DFT results

We ran r²SCAN+U on monoclinic CsNiAsF₆ in C2 and found that its VB effective density of states at 300 K is 5.1e+20 cm⁻³, its VB1–VB2 splitting in the spin channel of the VBM is 0.59 eV and its absolute energy difference between the majority- and minority-spin VBMs is 0.14 eV.

We ran r²SCAN+U on VPO4·H2O in C2/c and found that its VB effective density of states at 300 K is 1.1e+21 cm⁻³, its VB1–VB2 splitting in the spin channel of the VBM is 0.00 eV and its absolute energy difference between the majority- and minority-spin VBMs is 1.47 eV.

We ran r²SCAN+U on orthorhombic Ni₂Mn₃O₈ in Pmn2₁ and found that its VB effective density of states at 300 K is 9.1e+20 cm⁻³, its VB1–VB2 splitting in the spin channel of the VBM is 0.00 eV and its absolute energy difference between the majority- and minority-spin VBMs is 0.01 eV.

When tetragonal Gd₂Zn₂SbAsO₂ in P4mm is calculated with r2SCAN, the VB effective density of states at 300 K is 9.8e+19 cm⁻³, the VB1–VB2 splitting in the spin channel of the VBM is 0.00 eV and the absolute energy difference between the majority- and minority-spin VBMs is 0.01 eV.

We ran HSE06 on Al2IrO6 in P42/mnm and found that its VB effective density of states at 300 K is 1.4e+20 cm⁻³.

We ran r2SCAN on cubic Ra₂GdSbO₆ in Fm3̄m and found that its VB effective density of states at 300 K is 1.1e+21 cm⁻³, its VB1–VB2 splitting in the spin channel of the VBM is 0.00 eV and its absolute energy difference between the majority- and minority-spin VBMs is 0.00 eV.

When monoclinic SnWF₆ in C2/c is calculated with r²SCAN+U, the VB effective density of states at 300 K is 3e+20 cm⁻³, the VB1–VB2 splitting in the spin channel of the VBM is 0.09 eV and the absolute energy difference between the majority- and minority-spin VBMs is 1.56 eV.

When monoclinic Cr₂P₅O₁₆ in P2/c is calculated with r²SCAN+U, the VB effective density of states at 300 K is 1.6e+20 cm⁻³, the VB1–VB2 splitting in the spin channel of the VBM is 0.00 eV and the absolute energy difference between the majority- and minority-spin VBMs is 0.99 eV.

When hexagonal Mn₃CrO₈ in P6₃mc is calculated with r²SCAN+U, the VB effective density of states at 300 K is 4.9e+20 cm⁻³, the VB1–VB2 splitting in the spin channel of the VBM is 0.00 eV and the absolute energy difference between the majority- and minority-spin VBMs is 0.98 eV.

When InGaCr2O6 in R3 is calculated with r²SCAN+U, the VB effective density of states at 300 K is 4.1e+20 cm⁻³, the VB1–VB2 splitting in the spin channel of the VBM is 0.04 eV and the absolute energy difference between the majority- and minority-spin VBMs is 1.26 eV.

We ran r²SCAN+U on Cr4OF11 in P2 and found that its VB effective density of states at 300 K is 1.4e+21 cm⁻³, its VB1–VB2 splitting in the spin channel of the VBM is 0.27 eV and its absolute energy difference between the majority- and minority-spin VBMs is 2.04 eV.

When triclinic SrMn(PO₄)₂ in P1̄ is calculated with r²SCAN+U, the VB effective density of states at 300 K is 2.7e+20 cm⁻³, the VB1–VB2 splitting in the spin channel of the VBM is 0.13 eV and the absolute energy difference between the majority- and minority-spin VBMs is 0.05 eV.